Simulation summary

Crystal; Symmetry; Method; Mean Eu–neighbor distance (16 nearest neighbors) [Å]
CaEuFe4Si4; Cmmm; GGA-PBEsol; 3.101